Ti3HfLu4O14 (Cc, monoclinic) by r2SCAN+U → net magnetization 0.00 Bohr magnetons per atom
normal spinel magnesium gallium oxide, temperature: 300 by r2SCAN → lattice thermal conductivity κ_L in the c direction at 300 K from the phonon BTE with the r2SCAN functional 22.45 W m⁻¹ K⁻¹ [expt.: thermal conductivity = 16.26 W/(m K) (spinel, single crystal, 298 K)]
AlGaRe2Si2 (P4mm, tetragonal), (110) slab by r2SCAN → work function φ 4.42 eV
CuSrPF (P4/nmm, tetragonal) by r2SCAN+rVV10, from the optical spectrum → intraband plasma frequency 2.41 eV
HfSe (P-6m2, hexagonal) by Boltzmann transport with scattering in proportion to the density of states (r2SCAN's bands fitted to HSE06's, with spin-orbit coupling) → undoped Seebeck coefficient at 300 K (scattering rate proportional to the DOS) 69 uV/K, thermopower at 300 K for electron doping of 10²⁰ cm⁻³ in the DOS scattering model 88 uV/K, Seebeck coefficient at 300 K and a hole concentration of 10²⁰ cm⁻³ (scattering rate proportional to the DOS) -11 uV/K
LiLuMg18Se16S4 (P3m1) by r2SCAN → net magnetization 0.00 Bohr magnetons per atom
LaYScAlO6 (P21) by HSE06 → calculated energy gap 6.28 eV
ZrSiO (P4/nmm, tetragonal) by r2SCAN → modulus of elasticity in shear 122 GPa, Young modulus 300 GPa
Sn2NaCsSb2 (P3m1, trigonal), temperature: 600, bands: hse06, doping: 19 by Boltzmann transport in two models of scattering (r2SCAN's bands fitted to HSE06's, with spin-orbit coupling) → two-signed thermopower at 600 K 0.0 uV/K
cubic trizirconium tetranitride, temperature: 300, doping: 20 by scattering in proportion to the density of states in r2SCAN with spin-orbit coupling → thermopower at 300 K for electron doping of 10²⁰ cm⁻³ in the DOS scattering model -56 uV/K, Seebeck coefficient at 300 K and a hole concentration of 10²⁰ cm⁻³ (scattering rate proportional to the DOS) 101 uV/K
Be2Cu (I4/mmm, tetragonal), (101) slab by r2SCAN → surface energy per unit area 2.21 J m⁻²
Cu2Ta4O11 (Cc), (10-2) surface by r2SCAN+U → surface energy per unit area 1.02 J m⁻²
chalcopyrite copper gallium ditelluride, temperature: 300, carriers: holes, doping: 19 by phonons at Γ and the response to a field (r2SCAN+rVV10) → relative permittivity ε_r (static, AMSET input) 13.3, effective polar optical phonon energy ħω_po 25 meV
CdAs2 (Pna21), temperature: 900, bands: hse06, carriers: electrons, doping: 19 by r2SCAN's bands fitted to HSE06's (with spin-orbit coupling) → input bandgap (HSE06+SOC) 1.60 eV
Sn2In6Cu3Li3S14 (P1, triclinic) by r2SCAN+rVV10 → modulus of elasticity in shear 20 GPa, Young modulus 54 GPa
trifluorosulfonium tetrafluoroborate (I-4, tetragonal), (100) slab by r2SCAN+rVV10 (remark: perhaps lowered by a distortion) → surface energy per unit area 0.06 J m⁻²
AlGe3Sb (Pnma, orthorhombic) by HSE06+D3 → formation energy from the elements -0.01 eV per atom
Pt3Ba (R-3m, rhombohedral) by r2SCAN → net magnetization 0.00 Bohr magnetons per atom
Dy3GaSn4 (P-6) by r2SCAN → formation energy from the elements -0.66 eV per atom
Ac4Mg3Cd5Al8 (P-4m2) by r2SCAN → cell volume per atom 24.6 Å3/atom
nickel(IV) oxide (I4/m, tetragonal) by r2SCAN+U → net magnetization 0.00 Bohr magnetons per atom
BiTlRh2Zr2Li2 (I-42d, tetragonal) by r2SCAN → cell volume per atom 17.3 Å3/atom
Rh2Cr3O12 (R-3, rhombohedral) by r2SCAN+U → D_calc 3.73 g/cm³, E_compound − E_competing phases 42 meV/atom
SnAl4K2Te8 (C2, monoclinic) by HSE06 → calculated minimum direct band gap 2.34 eV, calculated band gap with SOC 1.92 eV